First-principles data

AgInBi2 (space group C2/m), on the lattice of AgInSn2 | r²SCAN | density of states within about 0.2 eV of the Fermi level 0.447 states/eV per atom | mean Fermi velocity 10.06 10⁵ m/s
TaTiN2 (space group P4/mmm), +1.6% biaxial strain in the (001) plane | r²SCAN | density of states within about 0.2 eV of the Fermi level 0.437 states/eV per atom | mean Fermi velocity 8.475 10⁵ m/s | mean in-plane stress, positive in tension 11.46 GPa
In2Al2AsSb3 (space group R3m) | PBE (remark: without LO-TO splitting) | highest zone-center phonon 333 cm-1
Ca2FeMoSb4 (space group P-4m2), at 6 GPa | PBE | lattice constant a 4.159 Å | lattice constant c 10.36 Å | density 6.664 g/cm³ | mean distance to the nearest neighbour 2.857 Å | mean distance from the Sb site to its first shell of neighbours 2.943 Å